Calculated properties

| crystal | symmetry | system | theory | remark | result |
|---|---|---|---|---|---|
| Nb1 Ni1 Ta1 | Fmmm | (110) surface, 4.2 Å film | HSE12s | - | DOS within ~0.2 eV of EF 0.958 states/eV per atom |
| Bi2 F2 O1 S1 | Pmc2₁ | (110) surface, 10.3 Å film | HSE | - | computed VBM–CBM gap 3.3 eV |
| Hf3 S2 Se2 Te2 | C2 | - | r²SCAN+D3(BJ) | - | hole effective mass mh* harmonically averaged over directions 0.282 m_0 |
| Co1 P1 Se1 | Pca2₁ | silicon-for-phosphorus substitution, 1 in 8 | r²SCAN+rVV10 | - | substitution energy E_sub 1.4 eV |
| Hf₂AlN MAX phase | P6₃/mmc | neutral nitrogen vacancy defect, 32-atom cell, from the pure elements | SevenNet-0 (machine-learned potential) | - | defect formation energy 4.0 eV |
| Ge2 K2 O7 Pb2 | P-3 | - | GGA-PBEsol | - | bulk modulus 41 GPa |
| cubic BaMoO₃ | - | chromium-for-molybdenum substitution, 1 in 8 | LDA | doubtful: it includes the strain energy of another functional's geometry | substitution energy E_sub 0.7 eV |
| double perovskite Ba₂CoReO₆ | - | technetium-for-rhenium substitution, 1 in 4 | r²SCAN | not the ground state; doubtful | total magnetization of the cell 14 μ_B |
| Hg5 Te6 Zn1 | P3m1 | neutral mercury vacancy defect (site 5 of 5), 48-atom cell | LDA | - | maximum spin magnetic moment on a single atom 0.000 μ_B |
| Al4 Cu1 Ru1 | I4/mmm | neutral aluminum-on-ruthenium antisite, 24-atom cell | optB88-vdW | - | DOS within ~0.4 eV of EF 0.402 states/eV per atom |
| Fe6CoPt2Ni | P4mm | (110) surface, 5.8 Å film | GGA-PBEsol | - | vacuum work function 5.0 eV |
| Al1 Zn1 Zr2 | I4/mmm | - | GGA-PBEsol | - | DOS within ~0.2 eV of EF 0.744 states/eV per atom; Fermi-surface average of vF 4.106 10⁵ m/s; Voigt–Reuss–Hill shear modulus 44.83 GPa; polycrystalline Young's modulus (Hill) 118.4 GPa; c11 160.8 GPa; c12 72.05 GPa |
| Gd1 Na1 S2 | R-3m | - | GGA-PBEsol | - | maximum spin magnetic moment on a single atom 6.775 μ_B |
| La4Co2Zn3 | P2/m | - | r²SCAN | - | mean atomic volume 23 Å^3/atom |
| Ir3 O8 W1 | Immm | - | r²SCAN | - | ρ_calc 11.17 g/cm³; avg. NN distance rNN 1.965 Å; cell length a 6.297 Å; lattice parameter b 6.442 Å; c-axis lattice parameter 6.512 Å; average distance d_avg from Ir to the 6 nearest atoms 2.021 Å |
| full-Heusler TiRu₂Ge | - | (110) surface, 6.4 Å film | GGA-PBEsol | doubtful | DOS within ~0.2 eV of EF 0.757 states/eV per atom |